First-principles data

Zr-Mn-Co-Ir compound Zr2Mn3Co3Ir2 in Imm2, orthorhombic by r²SCAN -> formation energy -0.44 eV/atom